Calculated properties

Formula & Space group & Case & Method & Remark & Result & measured \\
\hline
α-Mg2V2O7 & P21/c & - & r2SCANh & - & calculated smallest direct gap 4.543 eV & - \\
Ti$_{3}$Si & Cmcm, No. 63 & - & BEEF-vdW & - & density of states within about 0.2 eV of the Fermi level 0.759 states/eV per atom & - \\
Cd$_{3}$Be$_{2}$S$_{3}$Te$_{2}$ & I-4m2, No. 119 & - & PET-OMAD-S (machine-learned potential) & - & bulk modulus 60 GPa & - \\
C$_{7}$H$_{3}$F$_{2}$As & P2$_{1}$/m, No. 11 & at 2 GPa & r2SCAN+D3(BJ) & doubtful: the cell isn't fully relaxed & hole mass (harmonic mean over directions) 2.201 m_e & - \\
Cu$_{2}$CdGeSe$_{2}$Te$_{2}$ & C2, No. 5 & - & DFT (r2SCAN) & - & volume 26 Å³/atom & - \\
SrMg$_{2}$InGe & I4mm, No. 107 & - & DFT (r2SCAN) & - & lattice constant a 4.574 Å; lattice constant c 12.15 Å; density 4.228 g/cm³; mean distance to the nearest neighbour 2.888 Å & - \\
FeIr$_{2}$Al$_{3}$ & P4/mmm, No. 123 & - & hybrid DFT (HSE06) & doubtful: the average over energy may be far from the value at the Fermi level itself, and can even change the other way & density of states within about 0.2 eV of the Fermi level 0.153 states/eV per atom & - \\
Ti$_{4}$CrMoCo$_{2}$ & P4/mmm, No. 123 & - & DFT (r2SCAN) & - & volume 14 Å³/atom & - \\
Ba$_{2}$ScBiO$_{6}$ & Fm-3m, No. 225 & - & PET-MAD-S 1.6 (machine-learned potential) & - & volume 15 Å³/atom & - \\
Ca$_{2}$PtSn & Cmc2$_{1}$, No. 36 & - & DFT (r2SCAN) & - & formation energy -0.9 eV/atom & - \\
LiAuSe & Cmcm, No. 63 & - & HSEsol & - & calculated smallest direct gap 2.212 eV & - \\
Au6ZnGa & P-6m2 & - & DFT (r2SCAN) & - & formation energy -0.1 eV/atom & - \\
Cu$_2$Fe$_3$Ho & #191 & - & PBEsol+U & - & density of states within about 0.2 eV of the Fermi level 1.007 states/eV per atom; spin polarisation near the Fermi level -41.03 %; largest spin moment on one atom 3.830 μB & - \\
Ir$_{3}$Rh$_{5}$ & P4/mmm, No. 123 & - & vdW-DF-C09 & - & density of states within about 0.2 eV of the Fermi level 1.105 states/eV per atom & - \\
Zr$_{3}$Bi$_{2}$As & Cmcm, No. 63 & - & DFT (PBEsol) & - & density of states within about 0.4 eV of the Fermi level 0.554 states/eV per atom; shear modulus (Hill average) 65.88 GPa; Young's modulus (Hill average) 163.9 GPa; Poisson's ratio (Hill average) 0.244; longitudinal speed of sound in a polycrystal 4.547 km/s; transverse speed of sound in a polycrystal 2.646 km/s & - \\
alpha-chromium metal & - & - & OFR2 & - & reflectance at 589 nm 64.19 %; refractive index at 589 nm 4.899; extinction coefficient at 589 nm 4.464; refractive index at 193 nm 0.588; extinction coefficient at 193 nm 2.235 & refractive index 3.1348 (at 633 nm) \\